According to Boltzmann equation in r2SCAN, zircon-type ZrSiO₄ (temperature: 300) has a directionally averaged lattice contribution to the thermal conductivity at 300 K (DFT, r2SCAN) of 21.5 W/(m K), a smallest eigenvalue of the κ_L tensor at 300 K (r2SCAN-BTE) of 20.23 W/(m K), a ratio of maximum to minimum directional lattice thermal conductivity at 300 K from the Boltzmann transport equation with the r2SCAN functional of 1.19, an average phonon broadening relative to mode frequency at 300 K from the BTE with the r2SCAN functional of 0.89 % and a relative coherence contribution to the lattice thermal conductivity at 300 K (BTE, r2SCAN) of 1.68 %. When ZrSiO4 (I41/amd) is measured, the thermal conductivity is 0.05 W/(cm K) (zircon, ceramic).
At the Boltzmann equation in r2SCAN level, monoclinic AlGaO₃ (temperature: 300) shows a directionally averaged lattice contribution to the thermal conductivity at 300 K (DFT, r2SCAN) of 26.35 W/(m K), a smallest eigenvalue of the κ_L tensor at 300 K (r2SCAN-BTE) of 19.41 W/(m K), a ratio of maximum to minimum directional lattice thermal conductivity at 300 K from the Boltzmann transport equation with the r2SCAN functional of 1.86, an average phonon broadening relative to mode frequency at 300 K from the BTE with the r2SCAN functional of 0.93 % and a relative coherence contribution to the lattice thermal conductivity at 300 K (BTE, r2SCAN) of 1.08 %.
According to Boltzmann equation in r2SCAN, Be₅Se₂Te₃ in #5 (temperature: 300) has a directionally averaged lattice contribution to the thermal conductivity at 300 K (DFT, r2SCAN) of 35.4 W/(m K), a smallest eigenvalue of the κ_L tensor at 300 K (r2SCAN-BTE) of 33.80 W/(m K), a ratio of maximum to minimum directional lattice thermal conductivity at 300 K from the Boltzmann transport equation with the r2SCAN functional of 1.12, an average phonon broadening relative to mode frequency at 300 K from the BTE with the r2SCAN functional of 0.29 % and a relative coherence contribution to the lattice thermal conductivity at 300 K (BTE, r2SCAN) of 0.29 %.
At the Boltzmann equation in r2SCAN level, Al₂BeN₄Si in #7 (temperature: 300) shows a directionally averaged lattice contribution to the thermal conductivity at 300 K (DFT, r2SCAN) of 116.3 W/(m K), a smallest eigenvalue of the κ_L tensor at 300 K (r2SCAN-BTE) of 103.69 W/(m K), a ratio of maximum to minimum directional lattice thermal conductivity at 300 K from the Boltzmann transport equation with the r2SCAN functional of 1.21, an average phonon broadening relative to mode frequency at 300 K from the BTE with the r2SCAN functional of 0.22 % and a relative coherence contribution to the lattice thermal conductivity at 300 K (BTE, r2SCAN) of 0.18 %.
According to Boltzmann equation in r2SCAN, Sc2GeSe in I41/amd (temperature: 300) (remark: without scattering by electrons; metallic, and in good metals electrons carry most of the heat; the lattice part leaves out scattering by electrons, so may be too high) has a directionally averaged lattice contribution to the thermal conductivity at 300 K (DFT, r2SCAN) of 24.0 W/(m K), a smallest eigenvalue of the κ_L tensor at 300 K (r2SCAN-BTE) of 17.85 W/(m K) and a ratio of maximum to minimum directional lattice thermal conductivity at 300 K from the Boltzmann transport equation with the r2SCAN functional of 1.52.
At the Boltzmann equation in r2SCAN level, GaAlSb2 in P-4m2 (temperature: 300) shows a directionally averaged lattice contribution to the thermal conductivity at 300 K (DFT, r2SCAN) of 43.8 W/(m K), a smallest eigenvalue of the κ_L tensor at 300 K (r2SCAN-BTE) of 40.61 W/(m K), a ratio of maximum to minimum directional lattice thermal conductivity at 300 K from the Boltzmann transport equation with the r2SCAN functional of 1.12, an average phonon broadening relative to mode frequency at 300 K from the BTE with the r2SCAN functional of 0.41 % and a relative coherence contribution to the lattice thermal conductivity at 300 K (BTE, r2SCAN) of 0.07 %.
According to Boltzmann equation in r2SCAN, LiNbO3-type FeInO₃ (temperature: 300) (remark: without scattering by spins) has a directionally averaged lattice contribution to the thermal conductivity at 300 K (DFT, r2SCAN) of 10.91 W/(m K), a smallest eigenvalue of the κ_L tensor at 300 K (r2SCAN-BTE) of 10.73 W/(m K) and a ratio of maximum to minimum directional lattice thermal conductivity at 300 K from the Boltzmann transport equation with the r2SCAN functional of 1.03.
At the Boltzmann equation in r2SCAN level, N₄SiSnZn₂ in #7 (temperature: 300) shows a directionally averaged lattice contribution to the thermal conductivity at 300 K (DFT, r2SCAN) of 36.03 W/(m K), a smallest eigenvalue of the κ_L tensor at 300 K (r2SCAN-BTE) of 33.50 W/(m K), a ratio of maximum to minimum directional lattice thermal conductivity at 300 K from the Boltzmann transport equation with the r2SCAN functional of 1.16, an average phonon broadening relative to mode frequency at 300 K from the BTE with the r2SCAN functional of 0.79 % and a relative coherence contribution to the lattice thermal conductivity at 300 K (BTE, r2SCAN) of 0.38 %.
According to Boltzmann equation in r2SCAN, Na₂O₁₃Si₅Sr₂ in #2 (temperature: 300) has a directionally averaged lattice contribution to the thermal conductivity at 300 K (DFT, r2SCAN) of 1.59 W/(m K), a smallest eigenvalue of the κ_L tensor at 300 K (r2SCAN-BTE) of 1.12 W/(m K), a ratio of maximum to minimum directional lattice thermal conductivity at 300 K from the Boltzmann transport equation with the r2SCAN functional of 1.80, an average phonon broadening relative to mode frequency at 300 K from the BTE with the r2SCAN functional of 4.00 % and a relative coherence contribution to the lattice thermal conductivity at 300 K (BTE, r2SCAN) of 41.00 %.
According to Boltzmann equation in r2SCAN, As₄CdGa₄Se in #160 (temperature: 300) has a directionally averaged lattice contribution to the thermal conductivity at 300 K (DFT, r2SCAN) of 11.59 W/(m K), a smallest eigenvalue of the κ_L tensor at 300 K (r2SCAN-BTE) of 6.04 W/(m K), a ratio of maximum to minimum directional lattice thermal conductivity at 300 K from the Boltzmann transport equation with the r2SCAN functional of 2.38, an average phonon broadening relative to mode frequency at 300 K from the BTE with the r2SCAN functional of 0.82 % and a relative coherence contribution to the lattice thermal conductivity at 300 K (BTE, r2SCAN) of 1.20 %.
According to Boltzmann equation in r2SCAN, CaGeO₅Sn in #2 (temperature: 300) has a directionally averaged lattice contribution to the thermal conductivity at 300 K (DFT, r2SCAN) of 3.15 W/(m K), a smallest eigenvalue of the κ_L tensor at 300 K (r2SCAN-BTE) of 2.47 W/(m K), a ratio of maximum to minimum directional lattice thermal conductivity at 300 K from the Boltzmann transport equation with the r2SCAN functional of 1.49, an average phonon broadening relative to mode frequency at 300 K from the BTE with the r2SCAN functional of 3.42 % and a relative coherence contribution to the lattice thermal conductivity at 300 K (BTE, r2SCAN) of 16.05 %.
At the Boltzmann equation in r2SCAN level, CdPt3O6 in Cmmm (temperature: 300) shows a directionally averaged lattice contribution to the thermal conductivity at 300 K (DFT, r2SCAN) of 41.61 W/(m K), a smallest eigenvalue of the κ_L tensor at 300 K (r2SCAN-BTE) of 33.18 W/(m K), a ratio of maximum to minimum directional lattice thermal conductivity at 300 K from the Boltzmann transport equation with the r2SCAN functional of 1.56, an average phonon broadening relative to mode frequency at 300 K from the BTE with the r2SCAN functional of 0.47 % and a relative coherence contribution to the lattice thermal conductivity at 300 K (BTE, r2SCAN) of 0.44 %.